A nanosheet of PbSe (lead monoselenide) (biaxial in-plane strain ε = +1.2%) was studied in optB88-vdW (remark: without LO-TO splitting), where its highest phonon wavenumber at q = 0 (without LO–TO splitting) equals 167 cm-1.
Within PET-MAD-S 1.6 (machine-learned potential), CaMg2Bi2 in P-3m1 (remark: without LO-TO splitting) is found to have a highest phonon wavenumber at q = 0 (without LO–TO splitting) of 230 cm-1.